ZnHg2SnTe4 [P3m1] by DFT (r2SCAN) (remark: doubtful: the gap is so narrow that the bands may be inverted) => hole conductivity effective mass (directional harmonic mean) 0.229 m_e
Rb2InLuS4 [P2/m] by optPBE-vdW => hole conductivity effective mass (directional harmonic mean) 0.577 m_e
Fe2AgIO6 [R3] by DFT-PBEsol => hole conductivity effective mass (directional harmonic mean) 1.374 m_e, elastic modulus C11 153.8 GPa, elastic modulus C12 90.86 GPa, elastic modulus C13 43.50 GPa, elastic modulus C33 91.66 GPa
ScTeH [P-6m2] by mTASK => hole conductivity effective mass (directional harmonic mean) 0.196 m_e
Mg4PbSe5 [Imm2] by PBEsol+D3(BJ) (remark: doubtful) => hole conductivity effective mass (directional harmonic mean) 1.966 m_e
Ta2Sr3O8 [R-3m] by DFT (LDA) (remark: doubtful) => hole conductivity effective mass (directional harmonic mean) 2.136 m_e
CdZnP4 [Pc] by DFT (LDA) (remark: doubtful) => hole conductivity effective mass (directional harmonic mean) 0.572 m_e
Sn3Pt3ScLu2Li3 [Imm2] by r²SCAN+SOC (remark: doubtful) => hole conductivity effective mass (directional harmonic mean) 0.298 m_e
GeAlSbSe [P3m1] by DFT (LDA) => hole conductivity effective mass (directional harmonic mean) 0.189 m_e, G_VRH 18.00 GPa, Hill-averaged Young's modulus 44.97 GPa, elastic modulus C11 97.38 GPa, elastic modulus C12 23.19 GPa
ScK2SbS4 [P2/m] by optB86b-vdW => hole conductivity effective mass (directional harmonic mean) 0.610 m_e
dipotassium sodium hexafluoroaluminate [Fm-3m] by DFT (r2SCAN) (remark: doubtful) => hole conductivity effective mass (directional harmonic mean) 3.601 m_e
In4Ba3O9 [R-3] by SCAN+rVV10 (remark: doubtful) => hole conductivity effective mass (directional harmonic mean) 1.296 m_e